Calculated properties

aminated monoclinic HfO2(001), with 3.8 bridging NH2 and 3.8 bridging OH per nm², Cl atom (bonded to Cl; accepting an H bond from N) of intact adsorbed Cl2, coverage 0.95 per nm²
functional: r2SCAN+rVV10
remark: the surface is metastable, as it has a lower form; at best metastable, as a reacted form is lower; a bond of the surface opens
bond length Cl-Cl: 2.32 Å
hydrogen-bond length from H to its acceptor (accepted from N): 2.58 Å
height above the adsorbate-free surface's top heavy atom: 2.0 Å